DFT results

## SnGe3Si6 in Imm2, +1.5% biaxial strain in the (100) plane
BEEF-vdW results
volume: 23 Å^3/atom